First-principles data

compound; symmetry; functional; magnetic moment [μB per atom]
OsRe4TiN2; P-6m2; DFT (PBEsol); 0.00
ZnCuAgBr4; Pc; DFT (PBEsol); 0.00
Sn17CoSe35Br; Cm; r²SCAN+rVV10; 0.00
dihafnium nitride; P-3m1; r2SCAN meta-GGA; 0.00
BiSr3N; Pm-3m; r²SCAN+rVV10; 0.00
Na3NO4; Pmn21; r2SCAN meta-GGA; 0.00
Pb3Y5; P6_3/mcm; DFT (PBE); 0.00
ZrAlTe; P4/nmm; r²SCAN+rVV10; 0.00
Be4LaNaN4; I422; r2SCAN meta-GGA; 0.00
Lu5Pt2Sn; I4/mcm; DFT (PBE); 0.00
MgGeTe2; P-3m1; r²SCAN+rVV10; 0.00
Be7Te5Se2; P2_1; HSE06 hybrid DFT; 0.00
molybdenum diarsenide; C2/m; r2SCAN meta-GGA; 0.00
ramsdellite-type titanium dioxide; -; r2SCAN meta-GGA; 0.00
Al4AcLa; P6/mmm; r2SCAN meta-GGA; 0.00
potassium dihydrogen vanadate; Fdd2; B3LYP; 0.00
HgCl2; Pnma; r²SCAN+rVV10; 0.00
norsethite barium magnesium carbonate; R-3c; r2SCAN meta-GGA; 0.00
BaLuInSe4; Pnma; r²SCAN+rVV10; 0.00
NpO3F; Immm; r²SCAN+rVV10; 0.00
RuIr2Si; I4/mcm; r2SCAN meta-GGA; 0.00
ThPBr; R-3m; r²SCAN+D4; 0.00
MgHgO2; R-3m; r2SCAN meta-GGA; 0.00
niobium triselenide; P2_1/m; vdW-DF-cx; 0.00